InAlSe3 (space group Cmc21), at 600 K by r2SCAN+rVV10 => single-grain lattice thermal conductivity κ_l (a axis, 100 nm grain) 1.6 W/m·K, intragrain lattice thermal conductivity along b for a grain size of 100 nm 0.32 W/m·K, intragranular κ_lat along the c axis (grain size 100 nm) 1.3 W/m·K